Calculated properties

r2SCAN run on reduced-density amorphous InGaZnO4 (ρ = 5.53 g cm⁻³), Ga atom (bonded to 4 O; 3.11 Å from the defect) at an O vacancy holding two H (charge 0; as two H on metals; the missing O was bonded to 2 In and 2 Zn; nearest metals In at 2.0 Å, Zn at 2.2 Å, In at 2.3 Å, Zn at 2.5 Å and Zn at 3.5 Å) (remark: not checked against measurements; a learned potential made the glass; with the core hole its sign may differ) finished: Ga 1s binding energy shift in the initial-state approximation, relative to the Ga mean in the pristine film = -0.05 eV, initial-state Ga 1s core-level binding energy shift relative to the same atom in the defect-free structure = 0.15 eV
r2SCAN run on amorphous Ga2O3 (a-Ga2O3), Ga atom (neighbours O at 1.83, 1.88 and 1.88 Å; H at 1.52 Å; nearest metal Ga at 3.03 Å; 1.52 Å from the defect) at interstitial H (charge -1; as H on metal; nearest metals Ga at 1.5 Å, Ga at 2.9 Å, Ga at 2.9 Å, Ga at 3.0 Å and Ga at 3.0 Å) (remark: not checked against measurements; a learned potential made the glass; usually not the lowest form at this charge; includes a lasting rearrangement of the glass; without the cell's charged background, about 0.2 eV higher per unit of positive charge; with the core hole its sign may differ) finished: Ga 1s binding energy shift in the initial-state approximation, relative to the Ga mean in the pristine film = -0.23 eV, initial-state Ga 1s core-level binding energy shift relative to the same atom in the defect-free structure = -0.34 eV
r2SCAN run on amorphous In-Ga-Zn oxide (In:Ga:Zn = 2:1:1), Ga atom (bonded to 5 O; 2.47 Å from the defect) at interstitial H (charge -1; as a hydroxyl; nearest metals Ga at 2.5 Å, Ga at 2.6 Å, In at 2.7 Å, In at 2.7 Å and In at 2.8 Å) (remark: not checked against measurements; a learned potential made the glass; metals trap two of the electrons, and in HSE06 such forms are almost never as stable as charge +1; includes a lasting rearrangement of the glass; without the cell's charged background, about 0.2 eV higher per unit of positive charge; with the core hole its sign may differ) finished: Ga 1s binding energy shift in the initial-state approximation, relative to the Ga mean in the pristine film = 0.25 eV, initial-state Ga 1s core-level binding energy shift relative to the same atom in the defect-free structure = 0.06 eV
r2SCAN run on gallium zinc oxide (amorphous, 1 Ga per 5 Zn), Ga atom (bonded to 4 O; 3.84 Å from the defect) at an O vacancy holding one H (charge +1; as H on metal; the missing O was bonded to 1 Ga and 2 Zn; nearest metals Ga at 1.9 Å, Zn at 2.0 Å, Zn at 2.6 Å, Zn at 2.8 Å and Zn at 2.9 Å) (remark: not checked against measurements; a learned potential made the glass; includes a lasting rearrangement of the glass; without the cell's charged background, about 0.2 eV higher per unit of positive charge; with the core hole its sign may differ) finished: Ga 1s binding energy shift in the initial-state approximation, relative to the Ga mean in the pristine film = -0.39 eV, initial-state Ga 1s core-level binding energy shift relative to the same atom in the defect-free structure = 0.04 eV
r2SCAN run on amorphous In-Ga oxide (In:Ga = 1:1), Ga atom (bonded to 5 O; to 4 O without the defect; 3.49 Å from the defect) at interstitial H (charge -1; as H on metal; nearest metals In at 1.7 Å, In at 2.0 Å, Ga at 3.2 Å, Ga at 3.5 Å and In at 3.5 Å) (remark: not checked against measurements; a learned potential made the glass; usually not the lowest form at this charge; includes a lasting rearrangement of the glass; without the cell's charged background, about 0.2 eV higher per unit of positive charge; with the core hole its sign may differ) finished: Ga 1s binding energy shift in the initial-state approximation, relative to the Ga mean in the pristine film = -0.08 eV, initial-state Ga 1s core-level binding energy shift relative to the same atom in the defect-free structure = -0.63 eV